First-principles data

yttrium scandium nitride (Y2ScN3) (P-3m1, no. 164) | HSE | calculated minimum direct band gap: 1.627 eV | hole eff. mass (directional harmonic avg.): 0.393 mₑ
K2In2I5Br (P1) | GGA-PBEsol | CBM effective mass: 0.31 mₑ
Mg3ZrPt2 (Pmc21), (110) surface, 3.7 Å film | HSE (remark: doubtful: it includes the strain energy of another functional's geometry) | surface energy per unit area: 1.35 J m⁻²
ordered Sn0.5Ge0.5Bi2Te4, zirconium at the bismuth position (site 2 of 2) in a sheet, 1 in 8 | r2SCAN+rVV10 | substitution energy: -1.33 eV
ordered PdPtNi2Si1.5Ge0.5 (Pm, no. 6) | MACE-MPA-0 (machine-learned potential) | transverse sound velocity vt of the polycrystalline aggregate: 1.866 km s⁻¹ | Debye temperature from elastic constants: 266.7 K
antiferrodistortive strontium titanium trioxide, ruthenium at the titanium position, 1 in 8 | r²SCAN | substitution energy: 7.02 eV
barium gold silver germanide (BaAuAgGe2) (I-4m2, no. 119), neutral germanium vacancy, 25-atom cell, from the pure elements | r2SCAN+SOC (remark: doubtful: it includes the strain energy of another functional's geometry) | formation energy: 0.96 eV
RhNbO4 (P2/c), (001) surface, 12.8 Å film | r²SCAN | E_vac − E_VBM: 6.07 eV
potassium sodium antimonide (KNa2Sb) (Fm-3m, no. 225), (1 1 0) surface plane, 13.6 Å film | rev-vdW-DF2 (remark: doubtful: it includes the strain energy of another functional's geometry) | surface energy per unit area: 0.44 J m⁻²
InSn3Se4 (P4/mmm), (110) surface, 11.8 Å film | HSE (remark: doubtful: the cells may differ in a second way, such as a distortion that only some of them made, so their differences needn't come from the stated change) | D(E) averaged from about 0.2 eV below to about 0.2 eV above EF: 0.128 states/eV per atom
bismuth indium telluride (BiIn3Te6) (P21/m, no. 11), 2D sheet, 2 layers | v2-sregTM | E_vac − E_VBM: 4.54 eV
rock-salt ZrN (Fm-3m), (001) surface, 11.4 Å film | DFT-LDA | D(E) averaged from about 0.2 eV below to about 0.2 eV above EF: 0.345 states/eV per atom
ordered PbSe0.375S0.625 (P2/m, no. 10) | DFT-LDA (remark: doubtful: it includes the strain energy of another functional's geometry) | formation enthalpy: -0.55 eV atom⁻¹
samarium orthoniobate (C2/c, no. 15) | HSE | maximum atom-resolved spin moment: 4.901 μ_B
Ta2WSe4Te2 (P3m1, no. 156) | MS-PBEl | D(E) averaged from about 0.4 eV below to about 0.4 eV above EF: 0.569 states/eV per atom
SrFe2P4 (I4/mmm) | PBEsol+DMFT | largest lasting magnetic moment of any d shell in the paramagnetic regime: 0.218 μ_B | largest instantaneous d-shell moment m_inst: 1.655 μ_B